clinohedrite (CaH2ZnSiO5), neutral interstitial O (O_i), 40-atom cell, from the pure elements by LDA (remark: doubtful: it includes the strain energy of another functional's geometry) -> formation energy E_f 0.7 eV
InAl5N3As3 (space group Cm) by vdW-DF3-opt1 -> calculated gap between the highest occupied and lowest unoccupied levels 0.000 eV
Pd2In (space group C2/m), neutral Pd vacancy (next to 6 In and 6 Pd), 36-atom cell, Pd-rich by r²SCAN -> formation energy E_f 1.4 eV
Sr2Sb2Te (101) surface (space group I4/mmm), 4.2 Å film by r2SCAN+SOC -> electron affinity 2.8 eV
ScYN2 (space group P2/m), neutral Y antisite on the Sc site (YSc) (site 2 of 2), 24-atom cell by r²SCAN -> mean radial displacement of the defect's first coordination shell (positive outward) 0.059 angstrom, maximum host-atom displacement 0.065 angstrom
Ba2UMnS4O2 (space group I4/mmm) by PBEsol+SOC (remark: doubtful: the cell and its end members may not have kept one structure) -> energy relative to the composition-weighted average of Ba2UMnO6 and Ba2UMnS6 in their Fm-3m forms -49.63 meV per atom
Al2Ca4N (110) surface (space group I41/amd), 8.5 Å film by LDA -> vacuum work function 2.7 eV
CsClF2 (space group Pnnm), (010) surface, 7.6 Å film by PBEsol -> ionisation energy 6.9 eV
CdAlCl4 (space group P-1), sheet, 1 layer by r2SCAN+rVV10 -> ionisation energy 6.7 eV
Cd6HgS3Te4 (space group R3m) by HISS -> calculated largest eigenvalue gap in the neighborhood of the Fermi level 0.744 eV, calculated gap between the highest occupied and lowest unoccupied levels 0.744 eV
Sn2AuNi2Sb2 (0001) surface (space group R-3m), 8.8 Å film by OFR2 -> calculated bandgap energy 0.0 eV
InSb4Te7 (space group P-3m1), neutral Te vacancy (site 4 of 4), 36-atom cell, from the pure elements by rev-vdW-DF2 -> formation energy E_f 1.3 eV